Crystal & Space group & Case & Functional & Remark & Result \\
\hline
monoclinic ZrHfSe$_{2}$Te$_{2}$ & C2/m & - & rev-vdW-DF2 & without LO-TO splitting & highest Γ-point phonon frequency 222 cm^-1 \\
monoclinic AlGa$_{2}$In$_{2}$As$_{5}$ & Cm & - & MACE-MPA-0 (machine-learned potential) & - & mean atomic volume 25.9 Å³ per atom \\
rock-salt ZrN & - & (001) slab, 18.2-Å-thick slab & SevenNet-l3i5 (machine-learned potential) & - & specific surface energy 1.22 J m⁻² \\
rhombohedral Pb$_{2}$STe & R$\bar{3}$m & Se dopant on a S site (SeS), 1 out of 7 & r2SCAN meta-GGA & - & computed largest spacing between adjacent energy levels near the Fermi level 0.762 eV; computed HOMO-LUMO energy gap ΔE$_{HL}$ 0.762 eV \\
TlGaSe2 & I4/mcm & (100) surface, 15.6 Å film & DFT (PBEsol) & - & electron affinity (EA) 4.88 eV \\
GaAlSb2 & P3m1 & (11-20) surface, 8.8 Å film & PBE0@PBE & - & computed bandgap 2.08 eV \\
In3PAs2 & P3m1 & (11-20) surface, 4.3 Å film & DFT (PBE) & - & electron affinity (EA) 3.58 eV \\
trigonal InAl$_{5}$Sb$_{6}$ & P31m & (10$\bar{1}$0) slab, 19.6-Å-thick slab & r2SCAN meta-GGA & - & computed bandgap 1.11 eV \\
cubic PtMnAs & F$\bar{4}$3m & - & DFT (PBE) & - & density of states within about 0.2 eV of the Fermi energy 0.267 states/eV per atom; average v$_{F}$ 6.367 10⁵ m/s; spin polarisation near the Fermi level 89.55 %; maximum spin magnetic moment on a single atom 3.749 Bohr magnetons \\
orthorhombic TiZrMo$_{2}$O$_{8}$ & C222 & - & DFT (PBEsol) & - & formation energy from the elements -2.51 eV per atom \\
SnSi3C4 & P-43m & - & DFT-LDA & - & ⟨ε$_{∞}$⟩ 7.823; zero-frequency electronic refractive index (directional average) 2.797; optical birefringence (extraordinary minus ordinary) 0.000 \\
NaLiAg6 & C2/m & neutral Na vacancy, 32-atom cell, from the pure elements & DFT (PBE) & - & formation energy E$_{f}$ 0.82 eV \\